1. 6H-silicon carbide in P63mc, No. 186, Ga substitutional on Si (site 1 of 3), 16.7% Ga doping: PBE+D3 calculated widest band gap in the vicinity of the Fermi level 0.715 eV, calculated energy separation between the highest filled and lowest empty states 0.000 eV [observed: undoped SiC (6H, P63mc): band gap 3.02 eV]
2. alpha-iron (110), 11.9 Å thick: DFT-PBE magnetization M 2.3 μB per atom
3. In1 Rb1 S2 (110) in I-42d, No. 122, 5.2 Å thick: HSE06@PBE E_vac − E_CBM 1.9 eV
4. PdPtGeSi in Pmn21: vdW-DF-cx (remark: doubtful: it includes the strain energy of another functional's geometry) alloy formation enthalpy from the Pmn21 parent compounds Pt2GeSi and Pd2GeSi -4.004 meV per atom
5. hcp cobalt, substitutional Zn, 6.25% Zn doping: DFT-PBEsol DOS near EF (about ±0.4 eV) 0.990 states/eV per atom, spin polarization around the Fermi energy -48.84 %, cell spin magnetic moment 22.92 μB, maximum spin magnetic moment on a single atom 1.609 μB
6. C2 Hf2 N3 Ti3 in R3m, No. 160, neutral Ti vacancy defect (site 3 of 3), 40-atom simulation cell, with respect to the elemental phases: LAK (remark: doubtful: it includes the strain energy of another functional's geometry) ΔEf 5.9 eV
7. CoNi3Si8 in Pmmm, neutral B interstitial, 24-atom cell, from the pure elements: DFT-PBE (remark: doubtful: it includes the strain energy of another functional's geometry) ΔEf 4.0 eV
8. iron(II) tantalate (100) in P42/mnm, No. 136, 7.2 Å thick: DFT-PBEsol magnetization M 0.4 μB per atom
9. molybdic oxide-II, ultrathin sheet, number of layers: 2: HSEsol calculated bandgap 3.2 eV [observed: bulk MoO3 (α, orthorhombic): band gap 3.0 eV (bulk, approximate value)]
10. Mo2 Se1 Te3 in Pmn21, No. 31, ultrathin sheet, 1-layer: r2SCAN+rVV10 (remark: doubtful) ionisation energy 5.0 eV
11. As1 Co2 Sb1 Se2 in P21, No. 4: DFT-PBEsol (remark: without LO-TO splitting) highest-frequency Γ mode without LO–TO splitting 302 1/cm
12. F6 K1 Ti1 Tl1 in P3m1, No. 156: DFT-PBE average ε∞ 2.649, orientationally averaged refractive index in the long-wavelength limit 1.627, ne − no -0.034
13. Ge3 O8 Si1 in Cmmm, No. 65, As substitutional on O (site 3 of 3), 1 in every 16 substituted: SCAN cell spin magnetic moment 1 μB, maximum spin magnetic moment on a single atom 0.329 μB
14. C2 Si1 Sn1 (11-20) in P63mc, No. 186, 8.4 Å thick: DFT-PBE E_vac − E_CBM 4.3 eV
15. Mo1 Se1 Te1 in P63mc, No. 186: rev-vdW-DF2 lattice parameter along the a axis 3.418 Å, c 13.50 Å, crystallographic density Dx 7.356 g/cm^3, mean nearest-neighbor separation 2.610 Å, average layer spacing d_avg 6.748 Å
16. Ti2TaNbC4 in R3m, neutral Ta-on-Nb antisite, 32-atom cell, from the pure elements: DFT-PBEsol ΔEf -0.2 eV
17. Ga1 In1 Se2 in R3m, No. 160, ultrathin sheet, number of layers: 2: DFT (LDA) (remark: doubtful) E_vac − E_CBM 4.8 eV
18. VNbN2 in Cmc21, (110) surface, 3.9 Å film: DFT-PBEsol DOS near EF (about ±0.2 eV) 0.889 states/eV per atom
19. K6 O5 S1 in P31m, No. 157: SevenNet-l3i5 (machine-learned potential) heat of formation -1.0 eV per atom
20. Ta3Nb2WC6 in P-62m: PET-OMat-S (machine-learned potential) heat of formation -0.2 eV per atom
21. Li4Cl3Br in R-3m, neutral Li vacancy (next to 6 Cl), 32-atom cell: PBE+D3 (remark: doubtful: the moment doesn't fit the electron count, so bands are partly filled on this k-mesh) calculated widest band gap in the vicinity of the Fermi level 5.277 eV, calculated energy separation between the highest filled and lowest empty states 0.000 eV
22. orthorhombic tridymite (SiO2) in C2221, (110) surface, 13.1 Å film: DFT (LDA) (remark: doubtful: it includes the strain energy of another functional's geometry) surface energy γ 2.0 J m⁻² [observed: SiO2 (amorphous): mean surface energy 0.26 J/m² (296 K, total surface energy (enthalpy), heat of solution)]
23. Al6 As3 P2 Sb1 (10-10) in P31m, No. 157, 12.0 Å thick: DFT-PBEsol ionisation energy 5.4 eV
24. La2Si2O7 in P21/m, N substituting for O (site 4 of 5), 1 in 28: DFT-PBEsol cell spin magnetic moment 1 μB, maximum spin magnetic moment on a single atom 0.505 μB
25. Nb1 O8 Ta1 V2 in Pm, No. 6: DFT-PBE DOS near EF (about ±0.4 eV) 0.391 states/eV per atom, spin polarization around the Fermi energy 75.07 %, maximum spin magnetic moment on a single atom 1.757 μB, alloy formation enthalpy from the Pmn21 parent compounds VNbO4 and VTaO4 -3.705 meV per atom
26. Al1 Cu2 In1 O4 in P-3m1, No. 164: HSE06+D3(BJ) calculated widest band gap in the vicinity of the Fermi level 2.024 eV, calculated energy separation between the highest filled and lowest empty states 2.024 eV
27. Ge1 Si1 (11-20) in P3m1, No. 156, H-capped slab of thickness 5.9 Å: HSE06@PBE E_vac − E_CBM 3.0 eV
28. In1 N2 Sc1 (11-20) in R-3m, No. 166, 4.9 Å thick: DFT-PBE surface energy γ 2.1 J m⁻²
29. Ca3 Cd1 O4 in P4/mmm, No. 123: DFT-r2SCAN (remark: doubtful: it includes the strain energy of another functional's geometry) heat of formation -2.7 eV per atom
30. YCuCoP2 in I-4m2, (100) surface, 5.8 Å film: DFT-PBE E_vac − EF 4.1 eV
31. K1 La1 O6 Ti2 (100) in I-42m, No. 121, 8.3 Å thick: DFT-PBE E_vac − E_CBM 3.7 eV
32. monoclinic zirconium oxide (010) in P21/c, No. 14, 7.8 Å thick: DFT-PBEsol surface energy γ 2.5 J m⁻² [observed: ZrO2 (monoclinic, P21/c): mean surface energy 1.9 J/m² (surface enthalpy, derived from experimental data)]